Calculated properties

| Crystal | Space group | Case | Method | Remark | Result |
|---|---|---|---|---|---|
| cubic Y2O3 | Ia-3 | zirconium–aluminum defect pair (Zr_Y–Al_Y), charge -1, on the Y site with 6 O at 2.25 to 2.33 Å | DFT-r2SCAN | - | Bader charge of one O atom 4.3 Å from the defect center -1.44 e; average Bader charge of 2 Y atoms 4.5 Å from the defect center 2.20 e; Bader charge of one Y atom 4.7 Å from the defect center 2.19 e; Bader charge of one O atom 4.7 Å from the defect center -1.46 e; Bader charge of one O atom 6.4 Å from the defect center -1.46 e |
| polar orthorhombic (Pca21) HfO2 with Al on 3.12% of the cation sites, Y on 3.12% of the cation sites and compensating vacancies on 1.56% of the O sites | - | stress-free, one quasi-random Hf30AlYO63 cell | r²SCAN+rVV10 | - | effective coordination of Al atoms 4.9; average length of bonds to Al 1.882 Å; effective coordination of Hf atoms 6.6; average length of bonds to Hf 2.126 Å; effective coordination of Y atoms 6.8; average length of bonds to Y 2.257 Å |
| sinoite (Si2N2O) | - | fluorine–aluminum defect pair (F_O–Al_Si), charge -1, spin 1/2, about C1 symmetry, nucleus: O with 2 Si at 1.62 to 1.63 Å, 3.9 Å from the atom with the most spin | DFT-HSE06 | this charge is never the stable one | principal component of A(¹⁷O) with the smallest absolute value -8.29 MHz; oxygen-17 hyperfine interaction tensor eigenvalue with the middle absolute value -8.40 MHz; ¹⁷O principal hyperfine coupling constant (largest in magnitude) -10.2 MHz; A_iso^core(¹⁷O) 0.25 MHz |
| Si3N4/GaN structure with polar interfaces | - | N dangling bond (backed by two Si and one Ga) (charge -1; 1.1 Å into the amorphous Si3N4 from the interface at the Ga face (0001) of GaN; nearest its centre are N at 0.0 Å, Si at 1.7 Å and Si at 1.7 Å) in a stack | PBEsol on HSE06 geometries | atoms' shifts narrowly missed their lab check; one small model of the interface | defect-induced initial-state ΔEB(N 1s) for one atom at a distance of 3.3 Å from the defect center -0.42 eV |
| Q³ α-cristobalite SiO2(101) surface (4.9 SiOH nm⁻²) | - | band of the O-H stretch of hydrogen-bonded OH bonded to Ta (one mode per cell) at the reacting site after the step Ta-O-H* + HfCl4 → Ta-O-HfCl3* + HCl (earlier: TaCl5 binds at O-H and loses Cl as HCl, then H2O replaces the grafted group's Cl with OH, releasing HCl (four times)), 1.6 nm² cell | rev-vdW-DF2 | the product may have lower forms | average length of the stretching bonds 0.991 Å |
| AuAl2 | Fm-3m | fluorite-type structure, in shear on (111) along [11-2], other stresses relaxed | DFT-PBEsol | past the first instability in r2SCAN | true shear stress τ at γ = 21% 8.74 GPa; true shear stress τ at γ = 24.5% 9.22 GPa; true shear stress τ at γ = 26.9% 9.44 GPa; true shear stress τ at γ = 28% 9.42 GPa; true shear stress τ at γ = 29.8% 9.14 GPa; true shear stress τ at γ = 31.5% 8.77 GPa |
| ZnF2(110) carrying one additional ZnF2 formula unit | - | ligand transfer F* + Sn(acac)2 → acac* + SnF(acac), which hands acac to the added Zn atom (originally bonded to 5 F), 1.65 nm² cell | RPBE//r²SCAN+rVV10 | r2SCAN+rVV10 missed its lab check on barriers; a higher saddle may lie on the way; a lower path may exist; the saddle covers only a later part of the step | ΔE‡ from an intermediate 0.35 eV; ETS relative to the separated reactants 0.03 eV |
| surface reaction H2(ad) → 2 H(ad) on Ru(0001) with coadsorbed C2H5 (5.9 nm⁻²) | - | 1.02 nm² cell | harmonic transition-state theory on optB88-vdW//rev-vdW-DF2 | the same calculation in rev-vdW-DF2 missed its lab check on clean surfaces' barriers; any barrier to entering the layer is left out; no saddle, as the path falls straight to the products | log10 γ (reaction probability per gas-phase collision with the surface, no blocking by the layer, 300 °C) -0.7 |
| substrate-free HfO2 film with a thickness of 8 cation layers, cut parallel to the (101) plane of the polar Pca21 crystal | - | polar axis c, with 1 × (O replaced by 2 Cl) on each face per 36 Å² cell | r²SCAN+rVV10 | not checked against measurements | energy of the uncleaved crystal above the bulk monoclinic phase (space group P21/c) 44.8 meV per cation |
| antiferrodistortive TiSrO3 | - | platinum dopant on a titanium site (Pt_Ti), charge +1, spin 1/2, about C1 symmetry, nucleus: O with 1 Pt at 1.93 Å, 1 Ti at 2.07 Å and 3 Sr at 2.64 to 2.78 Å, 1.93 Å from the atom with the most spin | DD-PBE0 on HSE06 geometries | some of the distortion may be the host's own | a_iso(¹⁷O) -8.35 MHz; uniaxial hyperfine constant b of the oxygen-17 nucleus (A∥ = a + 2b) -22.2 MHz; eQV_zz/h at the ¹⁷O nucleus -6.96 MHz; spin density integrated over the atom's Voronoi cell 0.138 electrons |
| the reaction CH3N(C)CH2CH(CH3)O* → CH3N(C)CH2C(CH3)O* + H* on Ni(111) | - | - | harmonic transition-state theory on rev-vdW-DF2 | this method missed its lab check on barriers | decadic logarithm of the forward rate coefficient in s⁻¹ at 200 °C 4.2; decadic logarithm of the forward rate coefficient in s⁻¹ at 300 °C 5.9; decadic logarithm of the forward rate coefficient in s⁻¹ at 400 °C 7.1; log10 of the reverse rate constant in s⁻¹ at 300 °C, per site at unit coverages 7.4 |
| gaseous BH(OH2) | - | name: aquahydridoboron | binary-encounter-Bethe (BEB) theory on Hartree-Fock orbitals with an ωB97M-V threshold | this method missed its lab check; a structure keeps a stray imaginary mode | maximum total electron-impact ionization cross section 5.76 Å² |